First-principles data

VW (110) surface (#227), 8.7 Å thin film by DFT (PBEsol) -> calculated VBM–CBM gap 0.0 eV
AuCoF6 (#2) by rVV10 -> V/N 14 Å³/atom
ordered Ti3Mo1.5W0.5Rh (#107) by PET-OMat-S (machine-learned potential) -> E_form -0.3 eV/atom
LiAgCl2 (#115), neutral Cl vacancy, relative to the pure elements, supercell of 32 atoms by HSE06 hybrid DFT -> formation enthalpy 3.4 eV
LaO3 (#63) by HSE06 hybrid DFT (remark: doubtful) -> calculated E_g^dir 0.547 eV
Sc4Ga2O, (100) film, about 8 Å thick (on the ordered crystal's own axes), with Y for the outermost Sc by DFT (PBEsol) -> electronic density of states near the Fermi level (within about 0.2 eV) 0.691 states/eV per atom
Y6Zn5Sn (#71) by HSE06 hybrid DFT -> electronic density of states near the Fermi level (within about 0.4 eV) 0.553 states/eV per atom
W2Co3Ni3 (#155) by DFT (PBEsol) -> E_form 0.0 eV/atom
Zr3RhNi2Ga3 (10-10) surface (#189), 17.9 Å thin film by HISS -> electronic density of states near the Fermi level (within about 0.2 eV) 0.399 states/eV per atom
rocksalt magnesium selenide (#225), Bi on the Se site, site fraction 1/27 by DFT (PBEsol) -> energy of substitution 3.8 eV
CsPbTlBr6 (#149) by SevenNet-0 (machine-learned potential) -> V/N 45 Å³/atom
NaBiTi2O6 (P4mm), Sn substituting for Bi, 1 in 4 by r²SCAN+rVV10 -> net spin magnetisation per cell 1 μ_B, maximum spin magnetic moment on a single atom 0.203 μ_B